## Na2PdCl5 in C2/m, wavelength: 633, thickness: 10
r²SCAN+rVV10 results
lowest principal plasma energy: 0.06 eV
transparency bandwidth above the lowest plasmon energy: 4.73 eV
reflectance at 633 nm: 34 %
plasmonic figure of merit −ε′/ε″ at 633 nm: 0.00
L*: 60
redness (a*): 2

## Zr2NaCO2 in P-3m1, wavelength: 633, thickness: 10
r2SCAN meta-GGA results
lowest principal plasma energy: 0.54 eV
transparency bandwidth above the lowest plasmon energy: 0.43 eV
reflectance at 633 nm: 12 %
plasmonic figure of merit −ε′/ε″ at 633 nm: 0.00
L*: 51
redness (a*): -2

## Lu2H5 in R-3m
r²SCAN+rVV10 results
lowest principal plasma energy: 3.34 eV
solar absorptance of a flat surface: 59 %
plasmonic figure of merit −ε′/ε″ at 633 nm: 0.00
reflectance at 633 nm: 37 %
VLT of a 10 nm film: 40 %

## InTh3C in Pm-3m, wavelength: 450, thickness: 10
GGA-PBEsol results
lowest principal plasma energy: 4.32 eV
reflectance at 450 nm: 62 %
plasmonic figure of merit −ε′/ε″ at 450 nm: 0.58
L*: 82
redness (a*): 2
CIE b*: -1

## CuY2O2 in I4/mmm
r2SCAN meta-GGA results
lowest principal plasma energy: 0.60 eV
solar absorptance of a flat surface: 56 %
visible light transmittance of a film 200 nm thick: 3 %
second-highest principal plasma energy divided by the highest: 1

## TaCaN2 in P6_3/mmc, wavelength: 555, thickness: 200
GGA-PBEsol results
lowest principal plasma energy: 4.28 eV
second-highest principal plasma energy divided by the highest: 1
transparency bandwidth above the lowest plasmon energy: 0.00 eV
reflectance at 555 nm: 21 %
plasmonic figure of merit −ε′/ε″ at 555 nm: 0.00
L*: 55

## Cu2Tl3Se3 in P4mm, wavelength: 633, thickness: 10
r2SCAN meta-GGA results
lowest principal plasma energy: 1.26 eV
transparency bandwidth above the lowest plasmon energy: 0.00 eV
reflectance at 633 nm: 41 %
plasmonic figure of merit −ε′/ε″ at 633 nm: 0.00
L*: 71
redness (a*): -3

## MgIn2Te in I4/mmm, wavelength: 633, thickness: 10
GGA-PBEsol results
lowest principal plasma energy: 4.54 eV
second-highest principal plasma energy divided by the highest: 1
reflectance at 633 nm: 64 %
plasmonic figure of merit −ε′/ε″ at 633 nm: 0.17
L*: 81
redness (a*): 6

## Zn3Au2Sr in P6/mmm, wavelength: 633, thickness: 10
GGA-PBEsol results
lowest principal plasma energy: 5.60 eV
reflectance at 633 nm: 70 %
plasmonic figure of merit −ε′/ε″ at 633 nm: 1.01
L*: 87
redness (a*): -1
CIE b*: 8

## InHf3C in Pm-3m, wavelength: 633, thickness: 10
GGA-PBEsol results
lowest principal plasma energy: 3.43 eV
reflectance at 633 nm: 46 %
plasmonic figure of merit −ε′/ε″ at 633 nm: 0.00
L*: 75
redness (a*): 1
CIE b*: -10

## YTe5 in P4/nmm, wavelength: 633, thickness: 10
GGA-PBE results
lowest principal plasma energy: 0.17 eV
reflectance at 633 nm: 70 %
plasmonic figure of merit −ε′/ε″ at 633 nm: 1.75
L*: 83
redness (a*): 3
CIE b*: 10

## Ag3CuMg5 in P-31m
r2SCAN meta-GGA results
lowest principal plasma energy: 6.81 eV
second-highest principal plasma energy divided by the highest: 1

## Hg2Na in P6/mmm
r2SCAN meta-GGA results
lowest principal plasma energy: 5.91 eV
solar absorptance of a flat surface: 32 %
plasmonic figure of merit −ε′/ε″ at 555 nm: 0.00
reflectance at 555 nm: 64 %
visible light transmittance of a film 10 nm thick: 28 %
reflectance difference between polarizations at 555 nm: 36 points

## TiOI in Pmmn
r2SCAN meta-GGA results
lowest principal plasma energy: 0.30 eV
solar absorptance of a flat surface: 63 %
plasmonic figure of merit −ε′/ε″ at 633 nm: 0.00
reflectance at 633 nm: 31 %
visible light transmittance of a film 10 nm thick: 63 %
reflectance difference between polarizations at 633 nm: 22 points

## WO2F in P4/mmm
r²SCAN+rVV10 results
lowest principal plasma energy: 3.32 eV
solar absorptance of a flat surface: 27 %
plasmonic figure of merit −ε′/ε″ at 633 nm: 8.63
reflectance at 633 nm: 70 %
visible light transmittance of a film 10 nm thick: 94 %
reflectance difference between polarizations at 633 nm: 70 points

## IrLuSi in Pnma, wavelength: 633, thickness: 10
GGA-PBE results
lowest principal plasma energy: 2.07 eV
reflectance at 633 nm: 44 %
plasmonic figure of merit −ε′/ε″ at 633 nm: 0.00
L*: 73
redness (a*): -3
CIE b*: 3

## Hg3Na in P6_3/mmc, wavelength: 800, thickness: 10
GGA-PBEsol results
lowest principal plasma energy: 5.45 eV
second-highest principal plasma energy divided by the highest: 0.85
reflectance at 800 nm: 63 %
plasmonic figure of merit −ε′/ε″ at 800 nm: 0.23
L*: 86
redness (a*): -2

## Bi3YLa2Te2 in I4/mmm, wavelength: 633, thickness: 10
r2SCAN meta-GGA results
lowest principal plasma energy: 1.29 eV
reflectance at 633 nm: 35 %
plasmonic figure of merit −ε′/ε″ at 633 nm: 0.00
L*: 72
redness (a*): -10
CIE b*: 4

## Li2InGa2 in R-3m, wavelength: 250, thickness: 10
GGA-PBE results
lowest principal plasma energy: 5.37 eV
reflectance at 250 nm: 80 %
plasmonic figure of merit −ε′/ε″ at 250 nm: 2.92
L*: 89
redness (a*): -1
CIE b*: 1

## half-Heusler RuZrSb
r²SCAN+rVV10 results
lowest principal plasma energy: 4.09 eV
solar absorptance of a flat surface: 58 %
plasmonic figure of merit −ε′/ε″ at 633 nm: 0.00
reflectance at 633 nm: 29 %
visible light transmittance of a film 10 nm thick: 51 %
reflectance difference between polarizations at 633 nm: 0 points

## Cu3Se2 in P-421m, wavelength: 633, thickness: 200
r2SCAN meta-GGA results
lowest principal plasma energy: 2.13 eV
second-highest principal plasma energy divided by the highest: 1
reflectance at 633 nm: 18 %
plasmonic figure of merit −ε′/ε″ at 633 nm: 0.00
L*: 51
redness (a*): 2

## RhTi in Cmcm, wavelength: 633, thickness: 10
r2SCAN meta-GGA results
lowest principal plasma energy: 1.30 eV
reflectance at 633 nm: 54 %
plasmonic figure of merit −ε′/ε″ at 633 nm: 0.00
L*: 76
redness (a*): 4
CIE b*: -2

## V6Si5 in Ibam, wavelength: 633, thickness: 10
r2SCAN meta-GGA results
lowest principal plasma energy: 1.73 eV
second-highest principal plasma energy divided by the highest: 0.97
reflectance at 633 nm: 53 %
plasmonic figure of merit −ε′/ε″ at 633 nm: 0.00
L*: 77
redness (a*): -1

## In2MgLi in P4/mmm, wavelength: 225, thickness: 10
r2SCAN meta-GGA results
lowest principal plasma energy: 7.20 eV
second-highest principal plasma energy divided by the highest: 1
reflectance at 225 nm: 80 %
plasmonic figure of merit −ε′/ε″ at 225 nm: 3.44
L*: 85
redness (a*): 7

## Lu3C4I2 in C2/m
r²SCAN+rVV10 results
lowest principal plasma energy: 0.45 eV
solar absorptance of a flat surface: 47 %
plasmonic figure of merit −ε′/ε″ at 633 nm: 0.87
reflectance at 633 nm: 67 %

## AlPtGe in F-43m, wavelength: 633, thickness: 10
GGA-PBEsol results
lowest principal plasma energy: 6.81 eV
reflectance at 633 nm: 47 %
plasmonic figure of merit −ε′/ε″ at 633 nm: 0.17
L*: 73
redness (a*): 1
CIE b*: 1

## TlCsC4 in Immm
r²SCAN+rVV10 results
lowest principal plasma energy: 0.50 eV
solar absorptance of a flat surface: 42 %
plasmonic figure of merit −ε′/ε″ at 633 nm: 1.28
reflectance at 633 nm: 66 %
reflectance difference between polarizations at 633 nm: 57 points

## Ni3Be2Si4 in P-3m1
r2SCAN meta-GGA results
lowest principal plasma energy: 6.53 eV
solar absorptance of a flat surface: 28 %
plasmonic figure of merit −ε′/ε″ at 633 nm: 2.55
reflectance at 633 nm: 79 %
visible light transmittance of a film 10 nm thick: 65 %
reflectance difference between polarizations at 633 nm: 3 points

## SnZnK7Rb in P3m1, wavelength: 633, thickness: 10
r2SCAN meta-GGA results
lowest principal plasma energy: 1.33 eV
second-highest principal plasma energy divided by the highest: 1
transparency bandwidth above the lowest plasmon energy: 0.06 eV
reflectance at 633 nm: 67 %
plasmonic figure of merit −ε′/ε″ at 633 nm: 1.98
L*: 71

## Al3ZnCa2 in R-3m, wavelength: 633, thickness: 10
GGA-PBEsol results
lowest principal plasma energy: 5.62 eV
second-highest principal plasma energy divided by the highest: 1
reflectance at 633 nm: 56 %
plasmonic figure of merit −ε′/ε″ at 633 nm: 0.21
L*: 83
redness (a*): -4

## ZnAuY in Pnma, wavelength: 633, thickness: 10
GGA-PBEsol results
lowest principal plasma energy: 3.22 eV
second-highest principal plasma energy divided by the highest: 0.93
reflectance at 633 nm: 63 %
plasmonic figure of merit −ε′/ε″ at 633 nm: 0.70
L*: 78
redness (a*): 6

## Ba2Ge3AsF2 in P4mm, wavelength: 633, thickness: 10
GGA-PBEsol results
lowest principal plasma energy: 0.82 eV
reflectance at 633 nm: 38 %
plasmonic figure of merit −ε′/ε″ at 633 nm: 0.00
L*: 68
redness (a*): 1
CIE b*: 4